Calculations on a carbon–tin defect pair (C_O–Sn_Hf) in monoclinic HfO2 (-1 charge state, spin-1/2, at the O site with 4 Hf neighbors at an average distance of 2.20 Å, near-C1 symmetry) with DD-PBE0 on HSE06 geometries (remark: this charge is never the stable one) yield a net spin magnetization summed over all C sites of 0.73 electrons, a net spin magnetization summed over all Hf sites of 0.11 electrons, a net spin magnetization summed over all O sites of 0.17 electrons and a net spin magnetization summed over all Sn sites of -0.01 electrons.